Relaxed structures from a DFT study of these cases:
- (1,3-cyclohexadiene)(methylcyclopentadienyl)iridium adsorbed on amorphous Si3N4 with 4.3 NH2 and 4.3 NH per nm²
- the reaction N-H* + Ir(MeCp)(chd) → N-Ir(chd)* + MeCpH (Ir(MeCp)(chd) = (1,3-cyclohexadiene)(methylcyclopentadienyl)iridium) on amorphous Si3N4 with 4.3 NH2 and 4.3 NH per nm²
- the reaction N-H* + Ir(MeCp)(chd) → N-Ir(MeCp)(chd·H)* (Ir(MeCp)(chd) = (1,3-cyclohexadiene)(methylcyclopentadienyl)iridium) on amorphous Si3N4 with 4.3 NH2 and 4.3 NH per nm²
- the reaction Ir(MeCp)(chd) → Ir(MeCp)* + chd (Ir(MeCp)(chd) = (1,3-cyclohexadiene)(methylcyclopentadienyl)iridium) on amorphous Si3N4 with 4.3 NH2 and 4.3 NH per nm²

They can include metastable forms and reference structures, such as a clean host or a free molecule. Learned potentials proposed many of the starting structures, and made any amorphous part.

A slab (H28N46Si31), relaxed in r2SCAN+rVV10 with the first 39 atoms held:
105
Lattice="10.7284 0 0 0.5929 10.8538 0 0 0 32.5" pbc="T T F"
H 2.188 4.547 6
H 5.754 2.33 6.18
H 10.494 4.261 6.169
H 3.997 7.335 6.398
H 6.981 8.052 6.418
H 3.483 2.948 6.589
H 6.258 10.457 6.727
H 5.228 4.859 6.786
Si 1.007 4.577 6.898
H 1.956 8.568 7.009
H 10.335 1.802 7.179
N 3.734 6.919 7.282
Si 5.192 1.868 7.478
N 3.711 2.662 7.536
N 8.811 6.255 7.483
H 2.967 10.382 7.474
N 5.474 0.144 7.553
H 8.732 0.884 7.606
H 11.187 8.916 7.608
N 0.959 6.191 7.706
Si 7.428 7.49 7.714
N 8.138 0.096 7.828
Si 4.791 5.75 7.882
Si 2.231 7.385 7.867
N 10.335 8.554 8.019
N 1.193 3.546 8.275
Si 10.277 6.88 8.401
N 3.258 10.443 8.433
Si 10.619 2.415 8.501
N 6.178 6.616 8.522
Si 6.697 0.455 8.707
N 6.376 2.136 8.839
Si 2.889 3.427 8.774
Si 9.291 9.658 8.783
Si 8.696 4.95 8.914
N 7.897 8.588 8.904
N 9.094 3.269 8.985
N 3.942 4.813 9.137
N 2.371 7.853 9.543
Si 2.262 0.796 9.616
N 0.54 1.134 9.554
Si 3.483 9.262 9.632
Si 7.498 3.028 9.838
N 9.795 5.968 9.783
N 7.276 4.74 9.895
N 3.073 2.264 10.003
N 4.979 8.627 10
Si 6.638 8.919 10.039
Si 6.425 6.2 10.216
N 7.101 10.533 10.346
N 9.645 10.517 10.317
Si 3.92 5.09 10.827
N 3.427 10.563 10.811
Si 10.534 0.257 10.89
Si 1.964 7.059 11.096
N 7.036 7.593 11.101
N 5.014 6.28 11.247
N 2.294 5.335 11.279
Si 10.032 5.749 11.439
N 7.791 2.456 11.458
Si 8.425 10.342 11.511
Si 3.641 2.448 11.635
N 4.628 3.787 11.608
Si 4.7 7.941 11.613
N 0.971 9.667 11.594
N 11.109 7.057 11.745
N 10.512 4.115 11.788
N 3.034 7.982 12.135
N 4.73 1.269 12.26
N 10.488 1.351 12.257
Si 9.445 2.763 12.264
Si 4.37 10.701 12.271
Si 1.427 4.247 12.386
Si 10.636 8.569 12.423
N 8.96 8.869 12.39
Si 6.45 1.776 12.543
H 5.102 4.007 12.48
N 8.731 6.032 12.513
Si 7.917 7.515 12.546
N 2.207 2.697 12.596
N 5.257 9.273 12.59
Si 2.141 9.338 12.839
N 7.383 0.39 12.901
H 8.546 5.324 13.211
Si 1.262 1.372 13.254
N 2.929 10.805 13.328
H 5.756 9.115 13.459
H 7.846 10.669 13.721
N 6.225 2.9 13.818
N 9.094 3.202 13.914
N 0.892 8.663 13.887
N 1.309 4.881 13.998
N 7.027 7.629 14.036
H 1.079 5.868 14.076
H 7.046 3.357 14.194
H 6.366 6.884 14.225
H 9.848 3.769 14.296
H 8.908 2.424 14.536
H 5.509 2.71 14.503
H 2.119 4.697 14.576
H 0.601 9.276 14.641
N 0.808 1.529 14.904
H 7.619 7.739 14.85
H 0.413 2.4 15.226
H 1.536 1.23 15.537

A slab (C12H43IrN46Si31), relaxed in r2SCAN+rVV10 with the first 39 atoms held:
133
Lattice="10.7284 0 0 0.5929 10.8538 0 0 0 32.5" pbc="T T F"
H 2.188 4.547 6
H 5.754 2.33 6.18
H 10.494 4.26 6.169
H 3.997 7.335 6.398
H 6.981 8.052 6.418
H 3.483 2.948 6.589
H 6.258 10.457 6.727
H 5.228 4.858 6.786
Si 1.007 4.578 6.898
H 1.956 8.568 7.009
H 10.335 1.802 7.178
N 3.734 6.919 7.282
Si 5.192 1.868 7.478
N 3.711 2.662 7.536
N 8.811 6.255 7.483
H 2.967 10.382 7.474
N 5.474 0.144 7.553
H 8.732 0.884 7.606
H 11.187 8.916 7.608
N 0.959 6.191 7.706
Si 7.428 7.49 7.714
N 8.138 0.096 7.828
Si 4.791 5.75 7.882
Si 2.231 7.385 7.867
N 10.335 8.554 8.019
N 1.193 3.546 8.275
Si 10.277 6.88 8.401
N 3.258 10.443 8.433
Si 10.619 2.415 8.501
N 6.178 6.616 8.522
Si 6.696 0.455 8.708
N 6.376 2.136 8.839
Si 2.89 3.427 8.774
Si 9.291 9.658 8.783
Si 8.696 4.95 8.914
N 7.897 8.588 8.904
N 9.094 3.269 8.985
N 3.942 4.813 9.137
N 2.371 7.853 9.543
Si 2.253 0.796 9.612
N 0.533 1.14 9.565
Si 3.473 9.261 9.638
Si 7.494 3.03 9.845
N 9.791 5.979 9.787
N 7.279 4.749 9.903
N 3.07 2.263 9.999
N 4.977 8.643 9.984
Si 6.624 8.935 10.005
Si 6.406 6.202 10.217
N 7.102 10.535 10.34
N 9.648 10.519 10.306
Si 3.919 5.078 10.825
N 3.397 10.563 10.81
Si 10.526 0.259 10.904
Si 2 7.07 11.115
N 4.998 6.272 11.223
N 6.929 7.647 11.15
N 2.305 5.337 11.295
Si 10.043 5.758 11.444
N 7.779 2.454 11.465
Si 8.434 10.296 11.491
Si 3.641 2.444 11.627
N 4.641 3.776 11.603
Si 4.795 7.947 11.621
N 0.95 9.661 11.61
N 10.507 4.112 11.779
N 0.411 7.042 11.769
N 3.093 8.014 12.125
N 4.717 1.25 12.236
N 10.472 1.345 12.283
Si 9.435 2.769 12.269
N 8.962 8.82 12.329
Si 4.325 10.705 12.278
Si 1.419 4.248 12.379
Si 6.431 1.742 12.533
H 5.091 4.013 12.482
N 8.75 6.044 12.524
Si 10.641 8.547 12.452
N 2.21 2.707 12.588
Si 7.888 7.493 12.567
N 5.223 9.288 12.696
Si 2.147 9.343 12.818
H 6.187 9.584 12.825
N 7.276 0.285 12.86
H 8.427 5.259 13.08
Si 1.274 1.403 13.274
N 2.901 10.82 13.319
H 8.123 10.811 13.779
N 6.22 2.798 13.853
N 9.038 3.26 13.892
N 0.915 8.71 13.881
N 1.288 4.843 14.007
N 6.946 7.38 13.993
H 1.002 5.812 14.118
H 6.963 3.394 14.186
H 6.228 8.044 14.235
H 9.812 3.782 14.294
H 8.781 2.519 14.534
H 5.45 2.671 14.489
H 2.132 4.707 14.548
H 7.416 7.026 14.814
N 0.954 1.778 14.918
H 9.712 7.624 15.045
H 9.693 10.202 15.021
H 0.731 2.742 15.123
H 3.817 6.222 15.062
H 4.199 8.984 15.141
H 0.348 1.149 15.431
H 8.19 9.383 15.411
Ir 1.306 8.552 15.774
C 9.215 9.575 15.783
C 9.964 8.238 15.921
C 3.54 8.85 15.988
C 3.616 6.262 16.135
H 2.219 0.061 16.375
H 2.909 5.477 16.406
C 3.105 7.601 16.533
C 2.794 9.866 16.639
H 4.556 6.06 16.658
H 8.275 0.533 17.019
H 8.354 7.321 17.004
C 9.112 10.328 17.074
C 9.432 7.51 17.155
H 9.905 6.53 17.258
C 2.196 7.868 17.628
C 1.999 9.274 17.694
H 1.756 7.116 18.264
C 9.281 9.762 18.268
H 1.367 9.813 18.381
C 9.572 8.306 18.453
H 10.576 8.186 18.876
H 8.896 7.897 19.213
H 9.194 10.37 19.165

A slab (H28N46Si31), relaxed in r2SCAN+rVV10 with the first 39 atoms held:
105
Lattice="10.7284 0 0 0.5929 10.8538 0 0 0 32.5" pbc="T T F"
H 2.188 4.547 6
H 5.754 2.33 6.18
H 10.494 4.26 6.169
H 3.997 7.335 6.398
H 6.981 8.052 6.418
H 3.483 2.948 6.589
H 6.258 10.457 6.727
H 5.228 4.858 6.786
Si 1.007 4.578 6.898
H 1.956 8.568 7.009
H 10.335 1.802 7.178
N 3.734 6.919 7.282
Si 5.192 1.868 7.478
N 3.711 2.662 7.536
N 8.811 6.255 7.483
H 2.967 10.382 7.474
N 5.474 0.144 7.553
H 8.732 0.884 7.606
H 11.187 8.916 7.608
N 0.959 6.191 7.706
Si 7.428 7.49 7.714
N 8.138 0.096 7.828
Si 4.791 5.75 7.882
Si 2.231 7.385 7.867
N 10.335 8.554 8.019
N 1.193 3.546 8.276
Si 10.277 6.88 8.401
N 3.258 10.443 8.433
Si 10.619 2.415 8.501
N 6.178 6.616 8.522
Si 6.696 0.455 8.708
N 6.376 2.136 8.84
Si 2.89 3.427 8.774
Si 9.291 9.658 8.783
Si 8.696 4.95 8.914
N 7.897 8.588 8.904
N 9.094 3.269 8.985
N 3.942 4.813 9.137
N 2.371 7.853 9.543
Si 2.26 0.795 9.617
N 0.538 1.134 9.558
Si 3.487 9.26 9.627
Si 7.498 3.028 9.837
N 9.798 5.967 9.785
N 7.274 4.739 9.891
N 3.066 2.267 10.008
N 4.98 8.624 9.998
Si 6.639 8.916 10.04
Si 6.425 6.198 10.215
N 7.101 10.53 10.345
N 9.645 10.518 10.316
Si 3.918 5.095 10.824
N 3.43 10.558 10.805
Si 10.525 0.267 10.897
Si 1.964 7.064 11.101
N 7.039 7.587 11.096
N 5.013 6.282 11.247
N 2.292 5.34 11.27
Si 10.036 5.744 11.442
N 7.792 2.458 11.457
Si 8.424 10.338 11.511
Si 3.646 2.451 11.635
N 4.628 3.793 11.604
Si 4.701 7.942 11.613
N 0.966 9.68 11.61
N 10.527 4.112 11.798
N 11.111 7.051 11.763
N 3.035 7.987 12.145
N 4.742 1.272 12.245
N 10.484 1.357 12.265
Si 9.441 2.776 12.274
Si 4.384 10.704 12.258
Si 1.442 4.257 12.396
Si 10.637 8.575 12.422
N 8.958 8.862 12.376
Si 6.455 1.777 12.538
H 5.102 4.013 12.474
N 8.724 6.018 12.506
Si 7.92 7.504 12.539
N 2.224 2.705 12.619
N 5.27 9.276 12.581
Si 2.148 9.366 12.837
N 7.387 0.391 12.901
Si 1.265 1.387 13.243
H 8.598 5.327 13.236
N 2.954 10.826 13.31
H 5.753 9.112 13.458
H 7.841 10.666 13.717
N 6.212 2.894 13.815
N 9.046 3.23 13.907
N 0.861 8.813 13.875
N 1.378 4.948 13.979
H 1.317 5.957 14.022
N 7.034 7.623 14.034
H 6.99 3.426 14.177
H 6.412 6.851 14.243
H 9.891 3.569 14.365
H 8.699 2.46 14.468
H 5.471 2.729 14.477
H 2.057 4.608 14.643
H 0.956 8.154 14.633
N 0.747 1.727 14.85
H 7.627 7.775 14.84
H 10.689 1.158 15.137
H 1.479 1.611 15.539

A slab (C6H35IrN46Si31), relaxed in r2SCAN+rVV10 with the first 39 atoms held:
119
Lattice="10.7284 0 0 0.5929 10.8538 0 0 0 32.5" pbc="T T F"
H 2.188 4.547 6
H 5.754 2.33 6.18
H 10.494 4.26 6.169
H 3.997 7.335 6.398
H 6.981 8.052 6.418
H 3.483 2.948 6.589
H 6.258 10.457 6.727
H 5.228 4.858 6.786
Si 1.007 4.578 6.898
H 1.956 8.568 7.009
H 10.335 1.802 7.178
N 3.734 6.919 7.282
Si 5.192 1.868 7.478
N 3.711 2.662 7.536
N 8.811 6.255 7.483
H 2.967 10.382 7.474
N 5.474 0.144 7.553
H 8.732 0.884 7.606
H 11.187 8.916 7.608
N 0.959 6.191 7.706
Si 7.428 7.49 7.714
N 8.138 0.096 7.828
Si 4.791 5.75 7.882
Si 2.231 7.385 7.867
N 10.335 8.554 8.019
N 1.193 3.546 8.276
Si 10.277 6.88 8.401
N 3.258 10.443 8.433
Si 10.619 2.415 8.501
N 6.178 6.616 8.522
Si 6.696 0.455 8.708
N 6.376 2.136 8.84
Si 2.89 3.427 8.774
Si 9.291 9.658 8.783
Si 8.696 4.95 8.914
N 7.897 8.588 8.904
N 9.094 3.269 8.985
N 3.942 4.813 9.137
N 2.371 7.853 9.543
Si 2.256 0.792 9.616
N 0.538 1.144 9.571
Si 3.483 9.264 9.631
Si 7.495 3.027 9.84
N 9.805 5.959 9.79
N 7.276 4.742 9.896
N 3.097 2.247 9.972
N 4.977 8.628 10.004
Si 6.637 8.918 10.041
Si 6.424 6.202 10.218
N 7.103 10.53 10.344
N 9.649 10.522 10.32
Si 3.926 5.098 10.819
N 3.413 10.557 10.813
Si 10.527 0.276 10.92
Si 1.955 7.075 11.102
N 7.038 7.59 11.098
N 2.293 5.345 11.262
N 5.01 6.288 11.253
N 7.779 2.446 11.453
Si 10.02 5.752 11.456
Si 8.424 10.343 11.512
Si 3.67 2.438 11.588
N 4.64 3.79 11.582
Si 4.692 7.949 11.619
N 0.956 9.676 11.621
N 11.104 7.048 11.775
N 10.501 4.122 11.859
N 4.737 1.26 12.227
N 3.025 7.987 12.153
N 10.492 1.361 12.292
Si 9.416 2.747 12.305
Si 1.444 4.209 12.301
Si 4.359 10.707 12.275
Si 10.628 8.576 12.437
N 8.951 8.864 12.382
Si 6.441 1.768 12.542
N 2.223 2.692 12.5
H 5.116 3.987 12.46
N 8.716 6.029 12.525
Si 7.908 7.515 12.551
N 5.253 9.279 12.591
N 7.38 0.388 12.903
Si 2.132 9.372 12.853
H 8.53 5.31 13.215
Si 1.302 1.439 13.291
N 2.931 10.829 13.333
H 5.725 9.112 13.473
H 7.862 10.674 13.73
N 6.15 2.878 13.818
N 8.934 3.175 13.913
N 0.851 8.806 13.888
N 1.565 4.857 13.967
H 1.139 5.78 14.027
N 7.025 7.634 14.044
H 6.935 3.364 14.229
H 2.554 5.009 14.165
H 6.441 6.844 14.29
H 8.663 2.354 14.447
H 9.731 3.572 14.434
H 5.393 2.679 14.454
H 0.948 8.156 14.654
H 7.601 7.866 14.842
N 1.018 1.964 14.88
H 0.888 1.199 15.533
Ir 0.859 3.758 15.731
H 10.207 6.144 16.404
H 2.001 6.196 16.541
C 10.784 5.351 16.867
H 9.132 3.901 17.004
C 1.48 5.348 16.988
C 10.183 4.086 17.206
C 0.367 3.076 17.662
H 10.682 2.077 17.783
H 3.208 4.561 17.953
C 2.161 4.756 18.204
C 1.468 3.449 18.638
H 2.192 2.633 18.685
H 2.17 5.487 19.022
H 1.048 3.549 19.646

A slab (C12H43IrN46Si31), relaxed in r2SCAN+rVV10 with the first 39 atoms held:
133
Lattice="10.7284 0 0 0.5929 10.8538 0 0 0 32.5" pbc="T T F"
H 2.188 4.547 6
H 5.754 2.33 6.18
H 10.494 4.261 6.169
H 3.997 7.335 6.398
H 6.981 8.052 6.418
H 3.483 2.948 6.589
H 6.258 10.457 6.727
H 5.228 4.859 6.786
Si 1.007 4.577 6.898
H 1.956 8.568 7.009
H 10.335 1.802 7.179
N 3.734 6.919 7.282
Si 5.192 1.868 7.478
N 3.711 2.662 7.536
N 8.811 6.255 7.483
H 2.967 10.382 7.474
N 5.474 0.144 7.553
H 8.732 0.884 7.606
H 11.187 8.916 7.608
N 0.959 6.191 7.706
Si 7.428 7.49 7.714
N 8.138 0.096 7.828
Si 4.791 5.75 7.882
Si 2.231 7.385 7.867
N 10.335 8.554 8.019
N 1.193 3.546 8.275
Si 10.277 6.88 8.401
N 3.258 10.443 8.433
Si 10.619 2.415 8.501
N 6.178 6.616 8.522
Si 6.697 0.455 8.707
N 6.376 2.136 8.839
Si 2.889 3.427 8.774
Si 9.291 9.658 8.783
Si 8.696 4.95 8.914
N 7.897 8.588 8.904
N 9.094 3.269 8.985
N 3.942 4.813 9.137
N 2.371 7.853 9.543
Si 2.26 0.794 9.615
N 0.537 1.129 9.552
Si 3.487 9.258 9.625
Si 7.497 3.029 9.84
N 9.796 5.981 9.789
N 7.276 4.742 9.895
N 3.077 2.259 9.996
N 4.983 8.628 9.991
Si 6.64 8.921 10.038
Si 6.425 6.201 10.217
N 7.104 10.532 10.347
N 9.644 10.506 10.322
Si 3.916 5.091 10.828
N 3.424 10.553 10.805
Si 10.522 0.27 10.893
Si 1.966 7.053 11.101
N 7.024 7.599 11.108
N 5.01 6.281 11.243
N 2.292 5.335 11.289
Si 10.03 5.75 11.448
N 7.791 2.457 11.458
Si 8.423 10.332 11.519
Si 3.648 2.448 11.626
N 4.629 3.791 11.605
Si 4.717 7.944 11.605
N 0.955 9.681 11.624
N 10.508 4.113 11.766
N 0.392 7.05 11.792
N 3.039 7.99 12.117
N 4.75 1.274 12.238
N 10.483 1.363 12.252
Si 9.442 2.773 12.263
Si 4.393 10.712 12.253
Si 1.418 4.23 12.388
Si 10.636 8.562 12.431
N 8.961 8.854 12.403
Si 6.46 1.779 12.547
H 5.095 4.009 12.482
N 8.723 6.029 12.512
N 2.211 2.683 12.574
Si 7.897 7.505 12.565
N 5.261 9.279 12.583
Si 2.188 9.365 12.793
N 7.387 0.386 12.903
Si 1.269 1.374 13.243
H 8.503 5.289 13.169
N 2.955 10.831 13.293
H 5.732 9.118 13.468
H 7.855 10.675 13.731
N 6.221 2.891 13.824
N 9.089 3.236 13.901
N 0.905 8.794 13.937
N 1.271 4.745 14.016
N 6.975 7.61 14.025
H 7.002 3.411 14.196
H 6.217 6.953 14.169
H 9.872 3.757 14.295
H 1.009 5.707 14.252
H 3.18 7.005 14.315
H 0.599 9.685 14.349
H 8.813 2.494 14.532
H 5.476 2.735 14.485
H 2.046 4.498 14.617
N 0.782 1.435 14.882
H 7.511 7.654 14.883
H 9.215 6.259 15.134
H 0.261 2.214 15.25
H 3.084 9.308 15.192
C 3.021 7.147 15.381
H 1.476 1.117 15.544
H 3.825 5.143 15.781
Ir 1.023 7.712 15.819
C 2.947 8.504 15.916
C 9.74 6.688 15.973
H 9.014 8.834 16.056
C 3.646 6.124 16.223
C 9.637 8.049 16.465
H 0.3 5.006 16.659
C 10.701 6.029 16.773
H 4.749 9.084 16.868
C 3.726 8.816 17.177
C 4.038 6.337 17.489
C 10.486 8.208 17.592
H 3.32 9.701 17.68
C 0.462 6.958 17.759
H 10.326 10.314 17.933
H 4.497 5.534 18.058
C 3.826 7.654 18.17
C 10.598 9.406 18.472
H 1.132 6.71 18.566
H 2.909 7.617 18.77
H 0.89 9.523 18.841
H 4.632 7.845 18.884
H 9.939 9.316 19.341
